According to LDA, Al<sub>4</sub>Te<sub>2</sub>SeS (space group P3m1, No. 156) has a hole mass (harmonic mean over directions) of 0.334 m_e.